Calculations on Cu3NbSe4 (I-42m) with PET-OMat-S (machine-learned potential) yield a lowest optical-branch frequency at the BZ center (negative for an imaginary mode) of 51.01 cm^-1.

With MACE-MPA-0 (machine-learned potential), we obtain for FeHf2Ge (Cmcm, No. 63) an E_form of -0.48 eV per atom.

With Stillinger-Weber (force field), we obtain for ordered Hg0.2Zn0.8S0.4Te0.6 (R3m, No. 160) (-1% equibiaxial strain in (0001)) an E_strained − E_unstrained of 2.566 meV/atom and a mean in-plane normal stress in the tension-positive convention of -1.647 GPa.

With GFN1-xTB (tight binding), we obtain for W4S7Te (P3m1) a mean atomic volume of 17.3 Å³/atom.